Calculated properties

When rhombohedral Fe3Si2 in R-3m, No. 166 is calculated with r²SCAN, the maximum local magnetic moment is 2.21 Bohr magnetons, the magnetization is 0.00 T, the absolute value of the spin polarization at E_F is 0.00 % and the energetic preference for ferromagnetism over the lowest-lying alternative ordering is -34 meV per magnetic atom.
When monoclinic Fe3N8Sr8 in C2/m, No. 12 is calculated with r²SCAN (remark: the magnetic order is undecided), the maximum local magnetic moment is 2.56 Bohr magnetons, the magnetization is 0.00 T, the absolute value of the spin polarization at E_F is 0.00 % and the energetic preference for ferromagnetism over the lowest-lying alternative ordering is -5.3 meV per magnetic atom.